Computed values

Mg5Cd7Sn12As24 (space group C2) was studied in the study of doping limits (r2SCAN, against HSE06's band edges), where its p-type pinning energy relative to the VBM equals 0.21 eV and its upper limit of the Fermi level under n-type doping, measured down from the CBM equals -0.58 eV. Within the study of doping limits (r2SCAN, against HSE06's band edges), Cu3VSe2S2 (space group Cmm2) is found to have a p-type pinning energy relative to the VBM of -0.60 eV and an upper limit of the Fermi level under n-type doping, measured down from the CBM of -0.01 eV.